First-principles data

* NbSiC2 (space group R3m): SCAN density of states N(E) averaged over approximately EF ± 0.4 eV 0.378 states/eV per atom
* Nb7NiSi8 (space group Pm): rSCAN density of states N(E) averaged over approximately EF ± 0.4 eV 0.439 states/eV per atom
* AlCo2Ta (space group P4/mmm), spin-restricted: PBE density of states N(E) averaged over approximately EF ± 0.4 eV 0.937 states/eV per atom
* TaCo2Ti (space group P4/mmm): PBEsol density of states N(E) averaged over approximately EF ± 0.4 eV 1.082 states/eV per atom, max. atomic spin moment ms 0.834 μ_B